| Formula | System | Theory | Remark | Result |
|---|---|---|---|---|
| hydroxylated m-HfO2(-111) with 2.3 terminal and 2.3 bridging OH groups per nm² | gain peak (mostly the O-H stretch of hydrogen-bonded OH bonded to two Hf) in the infrared difference spectrum (after less before, reacting groups only, field normal to the surface, 20 cm-1 line width) of the step O-H* + RuCp2 → O-Ru(C5H5)* + CpH, 1.3 nm² surface cell | r2SCAN+rVV10 | such values missed their lab check in r2SCAN+rVV10; the product may have lower forms | ν̃_harm 3275 cm-1 |
| α-Ga2O3:Mo (R-3c) with 1.56% of Ga replaced by Mo (6.5 × 10^20 cm^-3) | neutral dopants in a periodic supercell, undoped r2SCAN lattice parameters, without SOC | LAK on r2SCAN geometries | not checked against measurements | supercell magnetic moment per dopant atom 3 μ_B; local spin moment m_Mo 2.51 μ_B; local magnetic moment on the neighbors of Mo 0.14 μ_B |